Calculated properties

tetragonal InLa4Te3 in I4/mmm, no. 139 by DFT-r2SCAN => density of states within about 0.2 eV of the Fermi energy 0.398 states/eV per atom
Ag3In in C2/m, Ga substituting for In, 1 in 8 by r2SCAN+SOC (remark: doubtful: it includes the strain energy of another functional's geometry) => ΔE_sub 0.32 eV
BaSrAgBi in F-43m, (110) surface, 8.6 Å film by r2SCAN+SOC => electron affinity (EA) 2.76 eV
Mg6Pd5Sn in Immm, (010) surface, 10.0 Å film by optPBE-vdW (remark: doubtful: it includes the strain energy of another functional's geometry) => surface formation energy 1.09 J m⁻²
orthorhombic Ga2IrLaPt in Cmme, no. 67, substitutional Ge on the Ga site (5-fold site), 1 of 12 replaced by PET-MAD-S 1.6 (machine-learned potential) => ΔE_sub -0.24 eV
LiO2Yb, (001)-cut slab, around 7 angstroms thick, outermost ytterbium swapped out for iron by DFT-HSE06 => ionization energy 5.84 eV
triclinic BaSiTe3(1 0 0) surface in P-1, no. 2, t_film = 11.3 Å by SCAN+rVV10 (remark: doubtful: it includes the strain energy of another functional's geometry) => surface formation energy 0.20 J m⁻²
orthorhombic IrO4Ti in Pmn21, no. 31 by OFR2 => density of states within about 0.4 eV of the Fermi energy 0.320 states/eV per atom